crystal & case & theory & remark & result \\
\hline
hydroxylated monoclinic-phase ZrO$_{2}$ ($\bar{1}$11), bridging OH density 4.5 per nm² & ordered monolayer of the aminosilane C10H17NSi (O-H* + R-SiMe2(NMe2) → O-SiMe2R* + HNMe2, R = phenyl), 2.25 molecules per nm², 1 per cell & optB88-vdW on rev-vdW-DF2 geometries & not checked against measurements & ΔE$_{rxn}$ per molecule (vs uncoated surface + gas, negative if favourable) -1.45 eV \\
a-In-Zn-O (cation ratio In:Zn = 1:1) & O atom (bonded to 1 In and 3 Zn; 3.91 Å from the defect) at an O vacancy holding two H (charge +2; as one H on metal and a hydroxyl; the missing O was bonded to 3 In and 1 Zn; nearest metals Zn at 1.8 Å, In at 2.2 Å, In at 2.3 Å, In at 2.8 Å and In at 3.0 Å) & DFT (r2SCAN) & such values missed their lab check; a learned potential made the glass & ¹⁷O QCC (C_Q) -2.79 MHz; electric-field-gradient (EFG) asymmetry η 0.59 \\
V_O in amorphous In-Ti-O (In:Ti = 5:1 at. ratio) & Fermi level at the conduction band minimum, against ½O2 & hybrid DFT (HSE06) & a learned potential made the glass; not checked against measurements; single trapped electrons weren't searched, and may be lower in hybrids & standard deviation of the defect formation energy across sites (q = +2) 0.49 eV \\
InGaZnO$_{4}$ (amorphous, surface OH: 6.9 nm⁻²) & band of the Hf-O stretch of OH bonded to Hf and In (mixed with the In-O stretch of OH bonded to Hf and In; one mode per cell) at the reacting site after the step O-HfCl3* + H2O → O-HfCl2(OH)* + HCl (earlier: HfCl4 binds at O-H and loses Cl as HCl), 1.2 nm² cell & r2SCAN+rVV10 & not checked against measurements; one small patch, and a learned potential made the glass; other bonds also changed, which the equation doesn't show; the product may have lower forms; less sure, as it couples to atoms that were held & infrared intensity I$_{⊥}$ (per cell, field perpendicular to the surface plane) 22 km/mol \\
cleavage of the Si–N bond of the silicon nitride cluster model Si(NH$_{2}$)$_{2}$(OH)-NHSiH$_{3}$ by HF in aqueous solution & 4 further explicit waters, etchant at 1 mol/L, associative path & ωB97M-V/SMD//B3LYP-D4 & this method missed its lab check; the change with temperature is unreliable; probably overstates the barrier, as another protonated group would leave first; ωB97M-V's Si-N barriers are far below those from measured etch rates & ΔG‡(80 °C, largest rise from reactants or any earlier minimum) 57.7 kJ/mol; log10(k$_{Eyring}$/s⁻¹) per bond at 80 °C with 1 mol/L etchant 4.3 \\
the reaction Si2H6* → SiH3SiH2* + H* on Ru/Si-terminated CsCl-type RuSi(110) precovered with 2.1 tmm per nm² & 0.97 nm² cell, tmm: trimethylenemethane & rev-vdW-DF2 & not checked against measurements; an adsorbate has partly split; it may split as it lands; a bond is so stretched that an adsorbate may be little more than its pieces & energy change of the surface reaction, each species adsorbed on its own -0.16 eV \\
in-plane F_S + V_S pair in a suspended 2H-WS$_{2}$ monolayer & - & hybrid DFT (HSE06) & a lower bound, as the guest's own compounds aren't counted; not checked against measurements & neutral defect formation energy (W-rich, F from F$_{2}$ gas) 0.23 eV; neutral defect formation energy (S-rich, F from F$_{2}$ gas) 2.98 eV \\
a-In-Zn-O (cation ratio In:Zn = 1:3) & Zn atom (bonded to 4 O; 3.90 Å from the defect) at an O vacancy holding two H (charge 0; as two H on metals; the missing O was bonded to 4 Zn; nearest metals Zn at 1.7 Å, Zn at 2.0 Å, Zn at 2.5 Å, Zn at 3.1 Å and Zn at 3.4 Å) & LAK on r2SCAN geometries & such values missed their lab check; a learned potential made the glass; includes a lasting rearrangement of the glass & electric quadrupole interaction constant C_Q(⁶⁷Zn) -24.0 MHz \\